Computed values

Calculations on the reaction Si2Cl6* → SiCl2SiCl3* + Cl* on Ni-terminated δ-Ni2Si(100) (axes b < a < c) precovered with 13.4 Si per nm² (1.05 nm² cell) with r2SCAN+rVV10//rev-vdW-DF2 (remark: the same calculation in rev-vdW-DF2 missed its lab check on clean surfaces' barriers; the saddle is mainly another motion than the bond's breaking) yield an ETS − EIS, with the adsorbed reactant as initial state of 0.52 eV and a transition-state energy relative to the gas-phase reactant of -0.09 eV.
Calculations on the step CH3CH(CH3)OH* → CH3C(CH3)OH* + H* on DMBD-precovered Ru(0001) (1.3 DMBD/nm²) (1.59 nm² cell, dmbd: 2,3-dimethylbutadiene) with r2SCAN+rVV10//rev-vdW-DF2 (remark: the same calculation in rev-vdW-DF2 missed its lab check on clean surfaces' barriers) yield an ETS − EIS, with the adsorbed reactant as initial state of 0.77 eV.